Calculated properties

RhSBr in Pmmn
functional: rev-vdW-DF2
volumetric mass density: 5.432 g/cc
mean distance to the closest neighbouring atom: 2.407 angstrom
a-axis length: 3.567 angstrom
lattice constant b: 4.631 angstrom
lattice constant c: 7.953 angstrom
mean Rh-site bond distance (CN = 6): 2.417 angstrom

Ti3ReS8 in P-6m2
functional: PBE+D3(BJ)
volumetric mass density: 4.520 g/cc
mean distance to the closest neighbouring atom: 2.412 angstrom
a-axis length: 3.276 angstrom
lattice constant c: 23.17 angstrom
mean Ti-site bond distance (CN = 6): 2.419 angstrom

B2AlSb3 in P3m1
functional: PBEsol
volumetric mass density: 5.419 g/cc
mean distance to the closest neighbouring atom: 2.354 angstrom
a-axis length: 3.855 angstrom
lattice constant c: 19.71 angstrom
d_avg (Sb site to first-shell neighbours): 2.370 angstrom

ScAgOS in I-4m2
functional: PBE
volumetric mass density: 5.074 g/cc
mean distance to the closest neighbouring atom: 2.346 angstrom
a-axis length: 5.052 angstrom
lattice constant c: 10.30 angstrom
d_avg (Sc site to first-shell neighbours): 2.425 angstrom

TiAgAl2 in P3m1
functional: PBE
volumetric mass density: 5.180 g/cc
mean distance to the closest neighbouring atom: 2.817 angstrom
a-axis length: 2.896 angstrom
lattice constant c: 9.254 angstrom
mean Ag-site bond distance (CN = 12): 2.898 angstrom

Cu6SeTe5 in Cm
functional: PBEsol
volumetric mass density: 6.642 g/cc
mean distance to the closest neighbouring atom: 2.494 angstrom
a-axis length: 7.449 angstrom
lattice constant b: 4.078 angstrom
lattice constant c: 18.08 angstrom
β angle of the conventional unit cell: 91.14 °

SnCuSi2O6 in C2/c
functional: r²SCAN
volumetric mass density: 4.347 g/cc
mean distance to the closest neighbouring atom: 1.704 angstrom
a-axis length: 11.06 angstrom
lattice constant b: 9.137 angstrom
lattice constant c: 5.421 angstrom
β angle of the conventional unit cell: 111.1 °

ordered Mg0.375Zn0.625O in Pm, ordered, space group Pm, 46% unlike pairs
functional: PBEsol
volumetric mass density: 4.619 g/cc
mean distance to the closest neighbouring atom: 1.970 angstrom
a-axis length: 7.642 angstrom
lattice constant b: 3.261 angstrom
lattice constant c: 7.642 angstrom
β angle of the conventional unit cell: 94.97 °

HfTaN2 in Pmmn
functional: PBE
volumetric mass density: 14.39 g/cc
mean distance to the closest neighbouring atom: 2.228 angstrom
a-axis length: 3.051 angstrom
lattice constant b: 5.526 angstrom
lattice constant c: 5.303 angstrom
mean Ta-site bond distance (CN = 6): 2.220 angstrom

ordered Ti0.75Zr0.25O2 in Pm
functional: r²SCAN
volumetric mass density: 2.847 g/cc
mean distance to the closest neighbouring atom: 1.862 angstrom
a-axis length: 6.043 angstrom
lattice constant b: 3.806 angstrom
lattice constant c: 9.200 angstrom
β angle of the conventional unit cell: 90.87 °

SrSnTi2S6 in P4/mmm
functional: PBE
volumetric mass density: 3.798 g/cc
mean distance to the closest neighbouring atom: 2.575 angstrom
a-axis length: 4.763 angstrom
lattice constant c: 9.526 angstrom
mean S-site bond distance (CN = 2): 2.382 angstrom

MoSiC2 in P3m1, ordered, space group P3m1, 38% unlike pairs
functional: PBE
volumetric mass density: 5.251 g/cc
mean distance to the closest neighbouring atom: 1.939 angstrom
a-axis length: 3.118 angstrom
lattice constant c: 22.24 angstrom

4H-GeC, relaxed from P63mc polymorph 2
functional: r²SCAN
volumetric mass density: 5.904 g/cc
mean distance to the closest neighbouring atom: 1.976 angstrom
a-axis length: 3.225 angstrom
lattice constant c: 10.57 angstrom
closest interatomic contact involving germanium: 1.975 angstrom

As8Se3S in P3m1
functional: PBE+D3(BJ)
volumetric mass density: 5.745 g/cc
mean distance to the closest neighbouring atom: 2.583 angstrom
a-axis length: 3.693 angstrom
lattice constant c: 21.25 angstrom
d_avg (As site to first-shell neighbours): 2.710 angstrom

Na3OCl in Pm-3m, -1% biaxial strain in the (001) plane
functional: LDA
volumetric mass density: 2.408 g/cc
mean distance to the closest neighbouring atom: 2.357 angstrom
minimum distance from Cl to its nearest neighbors: 3.071 angstrom
distance from chlorine to the furthest atom in its first coordination sphere: 3.092 angstrom
relative change in the (001) interplanar spacing: 0.380 %

ordered AlSe0.5S0.5 in Cm
functional: PBE+D3(BJ)
volumetric mass density: 2.978 g/cc
mean distance to the closest neighbouring atom: 2.361 angstrom
a-axis length: 16.16 angstrom
lattice constant b: 3.644 angstrom
lattice constant c: 11.69 angstrom
β angle of the conventional unit cell: 126.7 °

CeNi4Cd in F-43m, -0.75% [001] uniaxial strain
functional: PBE
volumetric mass density: 9.109 g/cc
mean distance to the closest neighbouring atom: 2.627 angstrom
minimum distance from Cd to its nearest neighbors: 2.919 angstrom
distance from cadmium to the furthest atom in its first coordination sphere: 3.067 angstrom
strain averaged over the two transverse directions: 0.278 %

MgGe2ZnO4 in P3m1
functional: PBEsol
volumetric mass density: 4.380 g/cc
mean distance to the closest neighbouring atom: 2.002 angstrom
a-axis length: 3.246 angstrom
lattice constant c: 12.42 angstrom
mean Ge-site bond distance (CN = 4): 2.265 angstrom

Hf3VAlSi3 in Pm
functional: PBEsol
volumetric mass density: 8.915 g/cc
mean distance to the closest neighbouring atom: 2.534 angstrom
a-axis length: 5.200 angstrom
lattice constant b: 3.720 angstrom
lattice constant c: 6.721 angstrom
β angle of the conventional unit cell: 91.47 °

Li2SrNb2Se7 in I4/mmm
functional: PBEsol
volumetric mass density: 5.183 g/cc
mean distance to the closest neighbouring atom: 2.602 angstrom
a-axis length: 5.115 angstrom
lattice constant c: 20.57 angstrom
d_avg (Se site to first-shell neighbours): 2.553 angstrom

Ga2NSb in P3m1
functional: PBE
volumetric mass density: 5.785 g/cc
mean distance to the closest neighbouring atom: 2.176 angstrom
a-axis length: 3.666 angstrom
lattice constant c: 6.787 angstrom
mean N-site bond distance (CN = 4): 2.113 angstrom

Sr2SnTiO6 in I4/m
functional: PBEsol
volumetric mass density: 5.805 g/cc
mean distance to the closest neighbouring atom: 2.092 angstrom
a-axis length: 5.585 angstrom
lattice constant c: 8.030 angstrom
mean Sn-site bond distance (CN = 6): 2.054 angstrom

In2GaNSb2 in P3m1
functional: PBEsol
volumetric mass density: 6.007 g/cc
mean distance to the closest neighbouring atom: 2.413 angstrom
a-axis length: 4.119 angstrom
lattice constant c: 10.48 angstrom
mean N-site bond distance (CN = 4): 2.352 angstrom

HfWO4 in I-4m2
functional: LDA
volumetric mass density: 9.820 g/cc
mean distance to the closest neighbouring atom: 2.000 angstrom
a-axis length: 3.987 angstrom
lattice constant c: 9.072 angstrom
mean W-site bond distance (CN = 6): 2.015 angstrom

KCo2Zn9 in P6/mmm
functional: PBEsol
volumetric mass density: 6.080 g/cc
mean distance to the closest neighbouring atom: 2.486 angstrom
a-axis length: 7.997 angstrom
lattice constant c: 3.676 angstrom
d_avg (Zn site to first-shell neighbours): 2.719 angstrom

PtOSe in P3m1
functional: rVV10
volumetric mass density: 10.17 g/cc
mean distance to the closest neighbouring atom: 2.326 angstrom
a-axis length: 3.519 angstrom
lattice constant c: 4.413 angstrom
mean Se-site bond distance (CN = 6): 2.663 angstrom

Sr2ZrFeO6 in Fm-3m
functional: r²SCAN
volumetric mass density: 5.674 g/cc

alpha-Ti in P63/mmc
functional: PBE
volumetric mass density: 4.583 g/cc
mean distance to the closest neighbouring atom: 2.876 angstrom
a-axis length: 2.936 angstrom
lattice constant c: 4.647 angstrom
mean Ti-site bond distance (CN = 12): 2.906 angstrom
experimental value: density = 4.5 g/cm³ (wire), a = 2.95, c = 4.69 Å (hcp, 298 K)

ordered Ta0.5Nb0.5P in Imm2
functional: r²SCAN
volumetric mass density: 8.801 g/cc
mean distance to the closest neighbouring atom: 2.532 angstrom

Ta2RuCN2 in Cm
functional: PBE
volumetric mass density: 11.93 g/cc
mean distance to the closest neighbouring atom: 2.061 angstrom
a-axis length: 10.69 angstrom
lattice constant b: 2.939 angstrom
lattice constant c: 4.826 angstrom
β angle of the conventional unit cell: 112.7 °

InSc2N3 in C2/m
functional: PBE
volumetric mass density: 4.869 g/cc
mean distance to the closest neighbouring atom: 2.152 angstrom
a-axis length: 11.25 angstrom
lattice constant b: 3.747 angstrom
lattice constant c: 7.987 angstrom
β angle of the conventional unit cell: 90.33 °

W in Im-3m
functional: PBE
volumetric mass density: 18.91 g/cc
mean distance to the closest neighbouring atom: 2.758 angstrom
a-axis length: 3.185 angstrom
mean W-site bond distance (CN = 8): 2.758 angstrom
experimental value: density = 19.25 g/cm³ (near STP), a = 3.16 Å (bcc, pyrolytic deposit)